According to LDA, MnMoH (space group P3m1, No. 156) has an energy of formation of -0.02 eV/atom.

At the WC level, AuCuSn2 (space group Pnnm, No. 58) shows an energy of formation of -0.05 eV/atom.

At the rev-vdW-DF2 level, Sc2Ge2Te5 (space group P3m1) (P3m1 order with 29% unlike pairs) shows an energy of formation of -0.67 eV/atom.

At the SevenNet-l3i5 (machine-learned potential) level, Au4MgGe (space group P-6m2, No. 187) shows an energy of formation of -0.21 eV/atom.